Calculations on monoclinic CoNiO₂ in P2/m with LDA yield a maximum atom-resolved spin moment of 2.353 μB.